Calculated properties

According to N12, a Hg_Mg× center (site 2 of 2) in Mg₂Cd₃HgS₆ in Cm, no. 8 (vs. pure elements, 36 atoms/cell) (remark: doubtful: it includes the strain energy of another functional's geometry) has a ΔEf of 2.3 eV.

At the r²SCAN level, Cd3HgSe3S in Amm2 shows a volume of 28 Å3/atom.

According to HSEsol, a RbLiPbCl₆(112̄0) slab in P312, no. 149 (d_slab = 6.6 Å) has an ionization potential (IP) of 8.6 eV.

According to r2SCAN+rVV10, the (11-20) surface of GaPbIO6 in P312 (7.8 Å film) has a specific surface energy of 1.3 J/m^2.

According to HSE06, a Hᵢ× center in Sr₂Pd₆BSi in C2/m, no. 12 (vs. pure elements, 30 atoms/cell) (remark: doubtful: it includes the strain energy of another functional's geometry) has a ΔEf of 0.1 eV.

At the SCAN level, the (010) surface of NaAlSe2 in C2/c (13.2 Å film) shows an ionization potential (IP) of 6.2 eV.

According to r2SCAN+rVV10, Ra2PbTeO6 in Fm-3m has a volume of 17 Å3/atom.

At the r²SCAN level, an In_Al center (next to 6 Ca and 3 Mg) in CaMgAl in P6̄2m, no. 189 (substituted fraction x = 1/9) shows an average distance from the impurity site to the 9 nearest atoms of 3.181 Å and an atomic volume change ΔΩ/Ω0 of 0.698 %.

According to AM05, Al₂NAs in Pmn2₁, no. 31 has a D(E) averaged from about 0.4 eV below to about 0.4 eV above EF of 0.107 states/eV per atom.

According to PBEsol, W₂Co₃Ni₃ in R32, no. 155 has a volume of 12 Å3/atom.

At the PBEsol level, MgHgSe2 in Cm shows a B0 of 49 GPa.

At the rVV10 level, a V_Se× center (site 6 of 10) in Nb₄WSe₁₀ in Cm, no. 8 (simulation box of 45 atoms) (remark: doubtful: it relaxed to a cell whose proportions differ from the given one's by over 8%) shows a D(E) averaged from about 0.4 eV below to about 0.4 eV above EF of 0.621 states/eV per atom.

At the HSE06 level, a neutral Se vacancy in YInSe2 in R-3m (28-atom cell, from the pure elements) (remark: doubtful: it includes the strain energy of another functional's geometry) shows a ΔEf of 3.9 eV.

At the rVV10 level, a V_Cl× center (site 3 of 3) in C₃Se₂Cl₄ in P2₁/m, no. 11 (vs. pure elements, 36 atoms/cell) shows a ΔEf of 2.7 eV.

According to HSE06, CsRbK₂Lu₄P₄O₂ in Amm2, no. 38 has an energy of mixing ΔE_mix (reference states: RbKLu₂P₂O and CsKLu₂P₂O, both in space group I4mm) of 2.070 meV atom⁻¹.

At the HSE06 level, a TiIrP(101̄0) slab in P6̄2m, no. 189 (d_slab = 5.4 Å) shows a theoretical bandgap of 0.0 eV.